formula	space group	case	method	remark	total magnetic moment per cell [μ_B]	largest on-site spin moment [μ_B]
titanium oxide TiO₂	P6₂22	nitrogen-on-oxygen substitution (NO), doped with 16.7% nitrogen	PBEsol+U	-	1	0.537
SnGeSiN4	Imma	Ga substituting for Ge, 1 in 4	r²SCAN	-	0.966	0.106
B₂NP	P3m1	neutral antisite phosphorus on the boron sublattice (PB) (4-fold site), supercell size: 36 atoms	PBE0	doubtful	0.500	0.058
SrB6	Pm-3m	neutral B vacancy, 56-atom cell	r²SCAN+rVV10	doubtful: the moment doesn't fit the electron count, so bands are partly filled on this k-mesh	1.1	0.272
CdZnP₂S₆	C2	neutral phosphorus vacancy defect (VP), supercell size: 30 atoms	PBE+D3(BJ)	-	1	0.360
NaTlO2	R-3m	N substituting for O, 1 in 14	r²SCAN	-	1	0.542
Ga5AlSb6	P3m1	neutral Al interstitial, 36-atom cell	r²SCAN+D4	doubtful	0.333	0.025
GaAl₃B₂N₆	Cm	neutral nitrogen vacancy defect (VN) (site 6 of 6), supercell size: 36 atoms	LAK	-	1	0.295
Cd₈S₇Se	Cmmm	arsenic-on-sulfur substitution (AsS) (site 2 of 3), 1 of 14 replaced	TPSS	doubtful: the moment doesn't fit the electron count, so bands are partly filled on this k-mesh	0.510	0.118
GeC₃O₈	C2	boron-on-carbon substitution (BC) (site 2 of 2), 1 of 6 replaced	r²SCAN	-	1	0.141
Na2MoO4	Fd-3m	Nb substituting for Mo, 1 in 8	GGA-PBEsol	-	1	0.176
Ge2AsP	-	Si substituting for As (site 3 of 3) in a sheet, 16.7% Si	PBE+D3(BJ)	-	1	0.518